DFT results

We ran PET-OMAD-S (machine-learned potential) on ordered Pb4SnSe3Te1.5S0.5 in Pm and found that its volume is 29 Å³ per atom.

We ran PBEsol on GeSc2Te4 in I-4m2 and found that its volume is 28 Å³ per atom.

When LiTaRuSi in F-43m is calculated with r²SCAN, the volume is 14 Å³ per atom.

When Mo3MnAl2C2 in P3m1 is calculated with PBEsol, the volume is 12 Å³ per atom.

We ran r²SCAN+D3(BJ)-ATM on ordered In0.25Al0.75P0.75As0.25 in Cm and found that its volume is 22 Å³ per atom.

When Ge2Si5C in I-4 is calculated with PBE0, the volume is 17 Å³ per atom.

We ran rVV10 on LiZnCl3 in Cmc2_1 and found that its volume is 22 Å³ per atom.

When Co2Pt3Ni in P1 is calculated with SevenNet-l3i5 (machine-learned potential), the volume is 14 Å³ per atom.